DFT results

| compound | space group | system | method | density of states within about 0.2 eV of the Fermi level [states/eV per atom] | energy relative to the unstrained cell [meV/atom] | uniaxial stress, positive in tension [GPa] |
|---|---|---|---|---|---|---|
| Sn2Pt5 | P4/mmm, tetragonal | +1% uniaxial strain along [110] | SG4 | 0.202 | 1.120 | 2.010 |